Computed values

Calculations on VMoAs2 (space group Pmc21) with r2SCAN yield a formation enthalpy of -0.45 eV per atom.
Calculations on M-YTaO4 (space group C2/c) with r2SCAN yield a ρ of 7.53 g/cm^3, a formation energy with respect to competing phases of -60 meV atom⁻¹ and an atomisation energy per atom of 7.44 eV per atom. Experimentally, YTaO4 (phase not stated) has a density of 7.5 g/cm³ (Nb-activated phosphor).